First-principles data

CrFeB₂ [I4₁md], uniaxial [110] strain of +2%; DFT-PBE; magnetic moment 0.49 μB/atom
ReSSe [P6̄m2], in the WSSe lattice; DFT-PBE; density of states within about 0.4 eV of the Fermi level 0.807 states/eV per atom; spin polarisation near the Fermi level 2.99 %; largest spin moment on one atom 0.306 μB